First-principles data

Compound  System  Functional  Remark  Increase in s-electron count within the atomic sphere relative to the same atom without the defect
amorphous InGaZnO4  Ga atom (with a share of the trapped electrons; neighbours O at 1.90, 1.95 and 2.03 Å; nearest metal Zn at 2.57 Å; 1.79 Å from the defect) at an O vacancy holding one H (charge -1; as H on metal; the missing O was bonded to 2 Ga and 1 Zn; nearest metals Zn at 1.6 Å, Ga at 1.8 Å, Ga at 1.9 Å, Zn at 3.2 Å and In at 3.3 Å)  r²SCAN  a learned potential made the glass; it may ionize in a larger cell; metals trap two of the electrons, and in HSE06 such forms are almost never as stable as charge +1  0.18